First-principles data

- W2NbMoGe2Si6 (Pm), -2% biaxial strain in the (001) plane: PET-MAD-S 1.6 (machine-learned potential) cell volume per atom 13.6 Å³ per atom
- ordered Zr0.25Ti0.75Si0.75Ge0.25 (Pm), +1.5% biaxial strain in the (010) plane, other dimensions held: PW91 DOS near EF (about ±0.2 eV) 0.324 states/eV per atom